Simulation summary

DFT (r2SCAN) predicts that a Li dopant on a Ti site (Li(Ti)) in pentatitanium trisilicide [P6_3/mcm] (most favorable crystallographically distinct site) has a local magnetic moment on Li of 0.01 μ_B, a relaxation volume of -2.2 Å^3, a minimum Li-Ti distance of 2.54 angstrom and a minimum Li-Si distance of 2.61 angstrom. DFT (r2SCAN) predicts that Li migration by the interstitial mechanism in MoSi2 [I4/mmm] has a Li magnetic moment at the saddle point of 0.0 μ_B, a saddle-point relaxation volume of 14.0 Å^3, a shortest Li–Si separation in the transition-state geometry of 1.88 angstrom and a shortest Li–Mo separation in the transition-state geometry of 2.13 angstrom.